DFT results

formula  system  theory  remark  result
thermal ALD of Ni2Si on Ni-terminated δ-Ni2Si(100) (axes b < a < c) from NiCp2, then SiH2Cl2  doses: 10 Pa for 2 s then 100 Pa for 10 s, with 5 s purges  a mean-field microkinetic model on rev-vdW-DF2 (worse than guessing on published processes)  this model missed its lab check; the model has no sink for the precursor's carbon, so any that stays limits growth; some by-products' volatility is assumed; self-limited growth, off the film's composition, with solid C favoured  net growth per cycle of nickel at a deposition temperature of 400 °C 0.76 atoms/nm²; net growth per cycle of silicon at a deposition temperature of 400 °C 1.5 atoms/nm²
NiCp2/SiH2I2 thermal ALD process for NiSi2 on Si-terminated NiSi2(111)  doses: 10 Pa for 2 s then 100 Pa for 10 s, with 5 s purges  a mean-field microkinetic model on r2SCAN+rVV10//rev-vdW-DF2 (worse than guessing on published processes)  this model missed its lab check; growth from the precursor alone may be false; the model has no sink for the precursor's carbon, so any that stays limits growth; some by-products' volatility is assumed; no growth of NiSi2; that may be false, as this functional puts deposition too far uphill; not yet steady  net growth per cycle of nickel at a deposition temperature of 100 °C 0.0055 atoms/nm²; net growth per cycle of silicon at a deposition temperature of 100 °C 0.00 atoms/nm²
thermally activated atomic layer deposition of NiSi on (111)-oriented, Ni/Si-terminated NiSi via alternating pulses of Ni(tmeda)Cl2 (first) and SiH4 (second)  doses: 10 Pa for 2 s then 100 Pa for 10 s, with 5 s purges, tmeda: tetramethylethylenediamine  a mean-field microkinetic model on r2SCAN+rVV10//rev-vdW-DF2 (worse than guessing on published processes)  this model missed its lab check; growth from the precursor alone may be false; the model has no sink for the precursor's carbon, so any that stays limits growth; some by-products' volatility is assumed; the precursor may be bound too weakly, as this method favours another spin; self-limited growth, off the film's composition; the amount may depend on the film's assumed reach  net growth per cycle of nickel at a deposition temperature of 300 °C 10 atoms/nm²; net growth per cycle of silicon at a deposition temperature of 300 °C 20 atoms/nm²; net growth per cycle of nickel at a deposition temperature of 400 °C 18 atoms/nm²; net growth per cycle of silicon at a deposition temperature of 400 °C 36 atoms/nm²